Simulation summary

1. vacuum-separated ZrO2 (101) slab containing 8 cation planes and constructed from the non-centrosymmetric orthorhombic structure (space group Pca2_1), [001] polar axis, NH groups replacing oxygen one for one, 3 per 37 Å² on each face, face polarity from the unrelaxed cut: r2SCAN+rVV10 (remark: not checked against measurements; the film left that phase as it relaxed, and what it became depends on the search; sensitive to the arrangement of H; the k-mesh can miss a band edge) ionisation energy (polarization's positive face) 4.65 eV, ionisation energy (polarization's negative face) 4.65 eV, electron affinity (polarization's positive face) 1.08 eV, electron affinity (polarization's negative face) 1.08 eV, calculated band gap (counting any surface states) 3.57 eV
2. trigonal YOF, Zr_Y defect, μ_i = μ_i(pure element) for every species: DFT-HSE06 (remark: a hybrid suits this metal reservoir poorly; not checked against measurements) formation energy with Fermi level in mid gap 0.52 eV, most stable charge with Fermi level in mid gap 1 e, formation energy with Fermi level at valence band top (charge +1) -2.79 eV, formation energy with Fermi level at valence band top (charge 0) 2.78 eV, formation energy with Fermi level at valence band top (charge -1) 8.77 eV, formation energy with Fermi level at valence band top (charge -2) 15.15 eV